Calculated properties

crystal	symmetry	case	functional	remark	electronic DOS in a window of about ±0.2 eV centered on the Fermi energy [states/eV per atom]
CaLa<sub>2</sub>GeN	P4/mmm	at the lattice parameters of CaLa<sub>2</sub>SnN	WC	-	0.500
SbSO	I4/mmm	-2% uniaxial strain along [110]	r²SCAN-L	-	0.063
CaNi3Al2	P6/mmm	at 4 GPa	LAK	doubtful	0.379
In<sub>3</sub>AlNSb<sub>3</sub>	Amm2	-	HISS	-	0.106